With hybrid DFT (HSE06), we obtain for NbW4S8Se2 (Cm) a calculated band gap of 0.00 eV.
Calculations on C3Hf2Mo2Si (P3m1, No. 156) with DFT-PBEsol yield a formation energy of -0.52 eV per atom.
Calculations on CaGaNi2 (P63/mmc, No. 194) with r2SCAN+rVV10 yield a formation energy of -0.36 eV per atom.
With DFT (r2SCAN), we obtain for an AgHf2Nb(110) slab (P4/mmm, No. 123) (7.1 Å thick film) (remark: doubtful) a density of states within about 0.2 eV of the Fermi level of 1.294 states/eV per atom.